Task: estimate the PBEsol on HSE06 geometries result for the complex formed by a La-for-Hf substitution and a Sc-for-Hf substitution in HfZrO$_4$ (Pc) (polar orthorhombic phase, Hf and Zr in alternate (001) planes, charge -1, spin 1/2, about C1 symmetry, nucleus: O with 1 O at 2.08 Å, 2 Zr at 2.17 to 2.29 Å, 1 Hf at 2.20 Å and 1 Sc at 2.31 Å, 2.08 Å from the atom with the most spin) (remark: this charge is never the stable one).
Answer: a$_{iso}$(¹⁷O) -57.3 MHz, uniaxial hyperfine constant b of the oxygen-17 nucleus (A∥ = a + 2b) -58.2 MHz, C$_Q$(¹⁷O) -5.64 MHz and Voronoi spin population of the atom 0.371 electrons

Task: estimate the PBEsol on r2SCAN+rVV10 geometries result for a shorted FeCAP made of (111)-oriented Pca21 Hf$_{0.5}$Zr$_{0.5}$O$_2$ and Ru(0001) electrodes (6 cation planes thick, ordered alloy, hcp Ru strained to fit the film, abrupt single-domain model, polarization counted from cubic fluorite, with Al in place of the metal of the electrode's first plane at its top interface, at the top electrode) (remark: the same calculation in r2SCAN+rVV10 missed its lab check; includes any change in the interface's bonding).
Answer: change in electron Schottky barrier height on polarization reversal (P away from minus toward the electrode) -0.22 eV